First-principles data

| Compound | System | Theory | Remark | Result |
|---|---|---|---|---|
| amorphous Si3N4 with 4.3 NH2 and 4.3 NH per nm² | etch step (*N)3Si(NH2) + HF(g) + HF(g) → (*N)3SiF + HF(g) + NH3(g) (HF replacing NH2, with a second HF as the proton's relay), four-coordinate silicon site, initial bond distances to nitrogen 1.73, 1.73, 1.79 and 1.79 Å, 1.16 nm² cell | r2SCAN+rVV10 | this method missed its lab check on barriers; a higher saddle may lie on the way; its edge-sharing tetrahedra may be unusually reactive; one patch of a glass that a learned potential made; one site of one small amorphous model; the saddle covers only a later part of the step; the surface is metastable, as it has a lower form | activation barrier (from the adsorbed state) 0.78 eV; transition-state energy (relative to the separated reactants) -1.12 eV; overall barrier (largest rise from any state to a later one, desorption included) 0.95 eV |
| (100) facet of LiF | ligand transfer F* + AlCl3 → Cl* + AlFCl2, which hands Cl to a top Li atom (originally bonded to 5 F), surface unit cell of 1.18 nm² | HSE06-D3(BJ)//r2SCAN+rVV10 | r2SCAN+rVV10 missed its lab check on barriers; a higher saddle may lie on the way; a lower path may exist | activation barrier (from the adsorbed state) 0.88 eV; transition-state energy (relative to the separated reactants) -1.24 eV; reverse barrier (from the adsorbed products) 0.82 eV; overall barrier (largest rise from any state to a later one, desorption included) 2.07 eV |
| dimerized Si(100)-(2×1) with one terminal Si-H bond per dimer atom | etch step (*Si)2(*SiH)SiH → the surface without it + SiH2(g) (SiH2 leaving, with its neighbour's H), 1.18 nm² supercell | RPBE//r2SCAN+rVV10 | r2SCAN+rVV10 missed its lab check on barriers; for the first to leave a perfect terrace; the products lie above the transition state; the saddle covers only part of the step | activation barrier 2.59 eV; overall barrier (largest rise from any state to a later one, desorption included) 5.69 eV |
| alpha-cristobalite SiO2 (101) surface, single silanol coverage 4.9 /nm² | reaction O-SiMe3* + Ti(OiPr)4 → O-Ti(OiPr)3* + SiMe3(OiPr) (inhibitor's displacement; following O-H* + SiMe3(NMe2) → O-SiMe3* + HNMe2; the grafted Si is bonded to one O of the surface), surface cell area 1.63 nm² | r2SCAN+rVV10 | not checked against measurements; a higher saddle may lie on the way; a lower path may exist | activation barrier (from the adsorbed state) 2.12 eV; transition-state energy (relative to the separated reactants) 0.67 eV; reverse barrier (from the adsorbed products) 1.53 eV; overall barrier (largest rise from any state to a later one, desorption included) 2.12 eV |
| amorphous Al3O3N network | reaction Al-O + NH3 → Al-NH2 + H-O of one molecule with one Al-O bond, at the bond with the most stable TS found | r2SCAN on r2SCAN+rVV10 geometries | barely checked against measurements; a learned potential made the glass; probably about 0.2 eV too low, to judge by coupled cluster on molecules; the search is unsure in glasses with a metal; the attacked bond doesn't fully break; a higher saddle may lie on the way; includes the molecule's move from another atom, where it may react more easily | activation barrier (from the molecule's lowest state beside the bond) 0.58 eV |
| Si0.5Ge0.5(100), with OH on each dimer's Si and H on its Ge, on alternate sides of the row | reaction O-H* + AlMe3 → O-AlMe2* + CH4 (first ligand exchange), 1.22 nm² cell | rev-vdW-DF2//r2SCAN+rVV10 | r2SCAN+rVV10 missed its lab check on barriers; one random arrangement of the alloy | activation barrier (from the adsorbed state) 0.55 eV; transition-state energy (relative to the separated reactants) -0.68 eV; reverse barrier (from the adsorbed products) 1.50 eV |
| amorphous La2O3 network | reaction La-O + NH3 → La-NH2 + H-O of one molecule with one La-O bond, one scissile bond of 2.55 Å picked for a low-energy TS, attacked La centre bearing 6 O, departing O bearing 4 La at 89°, 94° and 122° to the scissile bond | PBE0-D3(BJ) on r2SCAN+rVV10 geometries | barely checked against measurements; a learned potential made the glass; other bonds change too; probably about 0.2 eV too low, to judge by coupled cluster on molecules; the search is unsure in glasses with a metal; next to no barrier is left with zero-point energy; the attacked bond doesn't fully break | activation barrier (from the molecule's lowest state beside the bond) 0.08 eV |
| amorphous Ta2O5 with 4.7 OH per nm² | reaction O-H* + O-TiCl3* → (O)2TiCl2* + HCl (later ligand exchange; following O-H* + TiCl4 → O-TiCl3* + HCl; the grafted Ti is bonded to two O and one OH of the surface), 1.27 nm² cell | HSE06-D3(BJ)//r2SCAN+rVV10 | r2SCAN+rVV10 missed its lab check on barriers; may be largely strain; one patch of a glass that a learned potential made | activation barrier 0.76 eV; reverse barrier (from the adsorbed products) 0.43 eV |